ordered YIn0.5Al0.5 (space group Amm2, orthorhombic) by DFT (r2SCAN) → principal component of the electric field gradient at the indium site 4.11 ×10²¹ V/m², asymmetry parameter η of the In EFG tensor 0.90, magnitude of e²qQ/h at the In site 76.7 MHz, frequency of the uppermost In NQR line 11.9 MHz, principal component of the electric field gradient at the aluminum site 0.92 ×10²¹ V/m², asymmetry parameter η of the Al EFG tensor 0.45
ZrGeAs (space group P4/nmm) by DFT (r2SCAN) → principal component of the electric field gradient at the zirconium site 1.90 ×10²¹ V/m², asymmetry parameter η of the Zr EFG tensor 0.00, magnitude of e²qQ/h at the Zr site 8.08 MHz, frequency of the uppermost Zr NQR line 2.42 MHz, principal component of the electric field gradient at the germanium site -15.2 ×10²¹ V/m², asymmetry parameter η of the Ge EFG tensor 0.00
In(IO3)3 (space group P63, hexagonal) by DFT (r2SCAN) → principal component of the electric field gradient at the indium site 1.88 ×10²¹ V/m², asymmetry parameter η of the In EFG tensor 0.00, magnitude of e²qQ/h at the In site 35.1 MHz, frequency of the uppermost In NQR line 5.85 MHz, principal component of the electric field gradient at the iodine site -55.4 ×10²¹ V/m², asymmetry parameter η of the I EFG tensor 0.24
TiMo (space group Cmmm, orthorhombic) by DFT (r2SCAN) → principal component of the electric field gradient at the titanium site -2.16 ×10²¹ V/m², asymmetry parameter η of the Ti EFG tensor 0.09, magnitude of e²qQ/h at the Ti site 12.9 MHz, frequency of the uppermost Ti NQR line 2.76 MHz, principal component of the electric field gradient at the molybdenum site 10.0 ×10²¹ V/m², asymmetry parameter η of the Mo EFG tensor 0.74
NiMn2I6 (space group C2/m, monoclinic) by r²SCAN+U+rVV10 → principal component of the electric field gradient at the nickel site 0.23 ×10²¹ V/m², asymmetry parameter η of the Ni EFG tensor 0.69, magnitude of e²qQ/h at the Ni site 0.911 MHz, frequency of the uppermost Ni NQR line 0.490 MHz, principal component of the electric field gradient at the manganese site -0.25 ×10²¹ V/m², asymmetry parameter η of the Mn EFG tensor 0.15
Na2Pb3S4 (space group C2/m) by r²SCAN+rVV10 → principal component of the electric field gradient at the sodium site -0.80 ×10²¹ V/m², asymmetry parameter η of the Na EFG tensor 0.17, magnitude of e²qQ/h at the Na site 2.02 MHz, frequency of the uppermost Na NQR line 1.01 MHz
Ba2Sn6Bi (space group P-3m1, trigonal) by DFT (r2SCAN) → principal component of the electric field gradient at the bismuth site 5.34 ×10²¹ V/m², asymmetry parameter η of the Bi EFG tensor 0.00, magnitude of e²qQ/h at the Bi site 54.5 MHz, frequency of the uppermost Bi NQR line 9.08 MHz
Ni6GeAs (space group P4/mmm, tetragonal) by DFT (r2SCAN) → principal component of the electric field gradient at the germanium site -0.54 ×10²¹ V/m², asymmetry parameter η of the Ge EFG tensor 0.00, magnitude of e²qQ/h at the Ge site 2.57 MHz, frequency of the uppermost Ge NQR line 0.428 MHz, principal component of the electric field gradient at the arsenic site 1.06 ×10²¹ V/m², asymmetry parameter η of the As EFG tensor 0.00
Ca3LaRh2 (space group C2/m, monoclinic) by DFT (r2SCAN) → principal component of the electric field gradient at the lanthanum site 8.64 ×10²¹ V/m², asymmetry parameter η of the La EFG tensor 0.11, magnitude of e²qQ/h at the La site 43.0 MHz, frequency of the uppermost La NQR line 9.21 MHz
Cs2KNpCl6 (space group R-3m, rhombohedral) by r²SCAN+U → principal component of the electric field gradient at the cesium site -0.38 ×10²¹ V/m², asymmetry parameter η of the Cs EFG tensor 0.00, magnitude of e²qQ/h at the Cs site 0.031 MHz, frequency of the uppermost Cs NQR line 0.007 MHz, principal component of the electric field gradient at the potassium site 0.25 ×10²¹ V/m², asymmetry parameter η of the K EFG tensor 0.00
CsTe3Se (space group P-1, triclinic) by r²SCAN+rVV10 → principal component of the electric field gradient at the cesium site -4.49 ×10²¹ V/m², asymmetry parameter η of the Cs EFG tensor 0.62, magnitude of e²qQ/h at the Cs site 0.373 MHz, frequency of the uppermost Cs NQR line 0.077 MHz, principal component of the electric field gradient at the selenium site 51.9 ×10²¹ V/m², asymmetry parameter η of the Se EFG tensor 0.58
BaSrYSbO6 (space group P222, orthorhombic) by DFT (r2SCAN) → principal component of the electric field gradient at the yttrium site -0.58 ×10²¹ V/m², asymmetry parameter η of the Y EFG tensor 0.93, principal component of the electric field gradient at the antimony site 0.40 ×10²¹ V/m², asymmetry parameter η of the Sb EFG tensor 0.68, magnitude of e²qQ/h at the Sb site 5.20 MHz, frequency of the uppermost Sb NQR line 1.45 MHz
TiTaNb (space group Fmm2) by DFT (r2SCAN) → principal component of the electric field gradient at the titanium site 1.74 ×10²¹ V/m², asymmetry parameter η of the Ti EFG tensor 0.87, magnitude of e²qQ/h at the Ti site 10.4 MHz, frequency of the uppermost Ti NQR line 2.05 MHz, principal component of the electric field gradient at the tantalum site -4.93 ×10²¹ V/m², asymmetry parameter η of the Ta EFG tensor 0.45
Ra2OI2 (space group Ibam) by r²SCAN+rVV10 → principal component of the electric field gradient at the radium site 35.0 ×10²¹ V/m², asymmetry parameter η of the Ra EFG tensor 0.38, principal component of the electric field gradient at the oxygen site -0.70 ×10²¹ V/m², asymmetry parameter η of the O EFG tensor 0.16, magnitude of e²qQ/h at the O site 0.432 MHz, frequency of the uppermost O NQR line 0.129 MHz
HfCu4Zn4 (space group I4/mmm, tetragonal) by DFT (r2SCAN) → principal component of the electric field gradient at the hafnium site -15.1 ×10²¹ V/m², asymmetry parameter η of the Hf EFG tensor 0.00, magnitude of e²qQ/h at the Hf site 1233 MHz, frequency of the uppermost Hf NQR line 264 MHz, principal component of the electric field gradient at the copper site -2.15 ×10²¹ V/m², asymmetry parameter η of the Cu EFG tensor 0.30
V3Cr3Si2 (space group R32, rhombohedral) by DFT (r2SCAN) → principal component of the electric field gradient at the vanadium site 1.82 ×10²¹ V/m², asymmetry parameter η of the V EFG tensor 0.04, magnitude of e²qQ/h at the V site 2.29 MHz, frequency of the uppermost V NQR line 0.491 MHz, principal component of the electric field gradient at the chromium site 2.13 ×10²¹ V/m², asymmetry parameter η of the Cr EFG tensor 0.00
Y2ScPtAu2In3 (space group Amm2, orthorhombic) by DFT (r2SCAN) → principal component of the electric field gradient at the yttrium site -2.01 ×10²¹ V/m², asymmetry parameter η of the Y EFG tensor 0.68, principal component of the electric field gradient at the scandium site -1.04 ×10²¹ V/m², asymmetry parameter η of the Sc EFG tensor 0.40, magnitude of e²qQ/h at the Sc site 5.54 MHz, frequency of the uppermost Sc NQR line 1.17 MHz
Zr3Co2Zn (space group P4/mmm, tetragonal) by DFT (r2SCAN) → principal component of the electric field gradient at the cobalt site -0.55 ×10²¹ V/m², asymmetry parameter η of the Co EFG tensor 0.00, magnitude of e²qQ/h at the Co site 5.60 MHz, frequency of the uppermost Co NQR line 1.20 MHz, principal component of the electric field gradient at the zinc site 0.59 ×10²¹ V/m², asymmetry parameter η of the Zn EFG tensor 0.00
MoO2F2 (space group Pmc21, orthorhombic) by r²SCAN+rVV10 → principal component of the electric field gradient at the molybdenum site 7.41 ×10²¹ V/m², asymmetry parameter η of the Mo EFG tensor 0.88, magnitude of e²qQ/h at the Mo site 3.94 MHz, frequency of the uppermost Mo NQR line 1.06 MHz, principal component of the electric field gradient at the fluorine site 9.02 ×10²¹ V/m², asymmetry parameter η of the F EFG tensor 0.01
La2AgZn3 (space group Fmmm, orthorhombic) by DFT (r2SCAN) → principal component of the electric field gradient at the silver site 14.4 ×10²¹ V/m², asymmetry parameter η of the Ag EFG tensor 0.10
V2RhPtH (space group P4/mmm, tetragonal) by DFT (r2SCAN) → principal component of the electric field gradient at the vanadium site 1.54 ×10²¹ V/m², asymmetry parameter η of the V EFG tensor 0.28, magnitude of e²qQ/h at the V site 1.93 MHz, frequency of the uppermost V NQR line 0.411 MHz, principal component of the electric field gradient at the rhodium site 3.03 ×10²¹ V/m², asymmetry parameter η of the Rh EFG tensor 0.00
Ni4In3Ga2 (space group C2/m, monoclinic) by DFT (r2SCAN) → principal component of the electric field gradient at the gallium site 14.6 ×10²¹ V/m², asymmetry parameter η of the Ga EFG tensor 0.28, magnitude of e²qQ/h at the Ga site 60.2 MHz, frequency of the uppermost Ga NQR line 30.5 MHz
Rh5SnSi (space group P4/mmm, tetragonal) by DFT (r2SCAN) → principal component of the electric field gradient at the tin site -1.76 ×10²¹ V/m², asymmetry parameter η of the Sn EFG tensor 0.00, principal component of the electric field gradient at the silicon site 1.17 ×10²¹ V/m², asymmetry parameter η of the Si EFG tensor 0.00
Na2ZnGe (space group Cmcm, orthorhombic) by DFT (r2SCAN) → principal component of the electric field gradient at the sodium site -0.53 ×10²¹ V/m², asymmetry parameter η of the Na EFG tensor 0.75, magnitude of e²qQ/h at the Na site 1.34 MHz, frequency of the uppermost Na NQR line 0.728 MHz, principal component of the electric field gradient at the zinc site -13.3 ×10²¹ V/m², asymmetry parameter η of the Zn EFG tensor 0.03
Pr2ZrSe5 (space group Pnma, orthorhombic) by DFT (r2SCAN) → principal component of the electric field gradient at the zirconium site -4.57 ×10²¹ V/m², asymmetry parameter η of the Zr EFG tensor 0.97, magnitude of e²qQ/h at the Zr site 19.4 MHz, frequency of the uppermost Zr NQR line 5.17 MHz
YScZn10 (space group Pmmm) by DFT (r2SCAN) → principal component of the electric field gradient at the yttrium site 1.95 ×10²¹ V/m², asymmetry parameter η of the Y EFG tensor 0.30, principal component of the electric field gradient at the scandium site 1.57 ×10²¹ V/m², asymmetry parameter η of the Sc EFG tensor 0.22, magnitude of e²qQ/h at the Sc site 8.34 MHz, frequency of the uppermost Sc NQR line 1.78 MHz
C11H9N3O2S (space group P21, monoclinic) by r²SCAN+rVV10 → principal component of the electric field gradient at the sulfur site 16.4 ×10²¹ V/m², asymmetry parameter η of the S EFG tensor 0.56, magnitude of e²qQ/h at the S site 27.5 MHz, frequency of the uppermost S NQR line 14.4 MHz
In2TaF8 (space group P-1, triclinic) by r²SCAN+rVV10 → principal component of the electric field gradient at the indium site -17.0 ×10²¹ V/m², asymmetry parameter η of the In EFG tensor 0.54, magnitude of e²qQ/h at the In site 317 MHz, frequency of the uppermost In NQR line 51.6 MHz, principal component of the electric field gradient at the tantalum site 14.5 ×10²¹ V/m², asymmetry parameter η of the Ta EFG tensor 0.78
MnRh6Ir (space group P4/mmm, tetragonal) by DFT (r2SCAN) → principal component of the electric field gradient at the manganese site -0.65 ×10²¹ V/m², asymmetry parameter η of the Mn EFG tensor 0.77, magnitude of e²qQ/h at the Mn site 5.16 MHz, frequency of the uppermost Mn NQR line 1.42 MHz
CsPm(SeO4)2 (space group P-3, trigonal) by DFT (r2SCAN) → principal component of the electric field gradient at the cesium site 5.64 ×10²¹ V/m², asymmetry parameter η of the Cs EFG tensor 0.00, magnitude of e²qQ/h at the Cs site 0.468 MHz, frequency of the uppermost Cs NQR line 0.100 MHz, principal component of the electric field gradient at the selenium site -6.21 ×10²¹ V/m², asymmetry parameter η of the Se EFG tensor 0.00
ScFeSi (space group Pnma) by DFT (r2SCAN) → principal component of the electric field gradient at the silicon site -0.35 ×10²¹ V/m², asymmetry parameter η of the Si EFG tensor 0.89
Y4PdGa3 (space group Pmm2, orthorhombic) by DFT (r2SCAN) → principal component of the electric field gradient at the palladium site 9.87 ×10²¹ V/m², asymmetry parameter η of the Pd EFG tensor 0.17, magnitude of e²qQ/h at the Pd site 157 MHz, frequency of the uppermost Pd NQR line 46.9 MHz